Crystal  Symmetry  System  Functional  Remark  Result
V2Ni3  Cmcm  (001) surface, 6.1 Å film  DFT (r2SCAN)  -  density of states within about 0.2 eV of the Fermi level 0.969 states/eV per atom; spin polarisation near the Fermi level 23.94 %; largest spin moment on one atom 1.428 μB
ordered InTe₀.₅Se₀.₅  P3̄m1  nanosheet, 1-layer-thick film  HSE06+D3  -  mean distance to the nearest neighbour 2.739 Å; height between the outermost atoms 5.406 Å; lattice constant a 4.173 Å
In2FeCo9N3  P-3m1  -  MACE-MPA-0 (machine-learned potential)  -  shear modulus (Hill average) 85.06 GPa; Young's modulus (Hill average) 223.7 GPa; highest zone-centre vibration of the computed cell 422.8 cm⁻¹; energy of mixing from FeCo3N and InCo3N in the Pm-3m structure 13.26 meV/atom; Poisson's ratio (Hill average) 0.315; longitudinal speed of sound in a polycrystal 6.031 km/s
HfZrAg intermetallic  I4mm  -  DFT (LDA)  -  density of states within about 0.2 eV of the Fermi level 0.544 states/eV per atom; mean Fermi velocity 4.277 10⁵ m/s
Ba₃Hf₂MoO₉ (barium hafnium molybdenum oxide)  P3̄m1  -  HSEsol  -  largest spin moment on one atom 1.593 μB
KRhTe₂ (potassium rhodium telluride)  P3̄m1  -  TM  -  mean electron effective mass 0.27 m_e
Sc3PTe  P-1  neutral Sc vacancy (site 3 of 3), 30-atom cell  hybrid DFT (HSE06)  -  density of states within about 0.4 eV of the Fermi level 0.572 states/eV per atom
Ru5Pt  P-6m2  (11-20) surface, 8.1 Å film  hybrid DFT (HSE06)  -  work function 4.59 eV
Ba₂SrPt₇B₂ (barium strontium platinum boride)  C2/m  neutral V_Ba, 36-atom simulation cell, with respect to the elemental phases  MACE-MPA-0 (machine-learned potential)  -  formation energy 1.05 eV
SrPdZnGe2  I-4m2  (100) surface, 6.4 Å film  DFT (r2SCAN)  -  mean distance to the nearest neighbour 2.631 Å; distance between the film's outermost nuclei 4.729 Å; shortest distance between two atoms 2.455 Å
SnAt2  P63mc  -  DFT (LDA)  -  calculated band gap 1.04 eV
Nb₈V₂Mo intermetallic  C2/m  (110) surface plane, film thickness 8.7 Å  vdW-DF3-opt2  -  calculated band gap 0.00 eV
Ti₃Ni₅ intermetallic  Amm2  -  MEAM (force field)  -  volume 12.8 Å³/atom
BaTiV₂O₈ (barium titanium vanadium oxide)  P3̄m1  (101̄0) surface plane, film thickness 9.5 Å  GW (G0W0@r2SCAN)  -  calculated smallest direct gap 5.666 eV
ZrSn₃Se₈ (zirconium tin selenide)  P1̄  Cl_Se (site 1 of 4), 1 of 16 replaced  rVV10  -  substitution energy -1.54 eV
HfMoCN  P31m  Cr_Mo (6-fold site), 11.1% Cr doping  HSEsol  -  density of states within about 0.4 eV of the Fermi level 0.303 states/eV per atom
RuZn6  Fm-3m  Cu substituting for Zn, 1 in 24  HSEsol  -  density of states within about 0.4 eV of the Fermi level 0.280 states/eV per atom
Hg₂PoTe  P4/mmm  Sn_Po, 1 of 8 replaced  DFT-PBEsol  doubtful  substitution energy 0.05 eV
BeP₂ (beryllium phosphide)  C2/c  Cl_P (site 1 of 5), 1 of 48 replaced  r2SCAN+rVV10  doubtful: it includes the strain energy of another functional's geometry  substitution energy 1.36 eV
HfTiTaPd intermetallic  P4mm  (110) surface plane, film thickness 9.1 Å  mBEEF  doubtful: it includes the strain energy of another functional's geometry  surface energy 1.98 J/m2
YIrO₄ (yttrium iridium oxide)  P2₁/c  N_O (site 1 of 4), 1 of 32 replaced  DFT (r2SCAN)  -  density of states within about 0.4 eV of the Fermi level 0.561 states/eV per atom
KAgO₂ (potassium silver oxide)  Pmmm  neutral V_O, 32-atom simulation cell, with respect to the elemental phases  DFT-PBEsol  -  formation energy 1.56 eV
HfTi₂Pt₂NiAl₃  Amm2  -  DFT (r2SCAN)  -  density of states within about 0.4 eV of the Fermi level 0.511 states/eV per atom; shear modulus (Hill average) 72.27 GPa; Young's modulus (Hill average) 189.4 GPa; Poisson's ratio (Hill average) 0.310; longitudinal speed of sound in a polycrystal 5.277 km/s; transverse speed of sound in a polycrystal 2.767 km/s
Be₇FeCu₈ intermetallic  I4/mmm  dopants close together  PBEsol+SOC  -  density of states within about 0.4 eV of the Fermi level 0.338 states/eV per atom; net spin moment of the cell 4.473 μB; largest spin moment on one atom 2.249 μB; largest orbital moment on one atom, in size 0.068 μB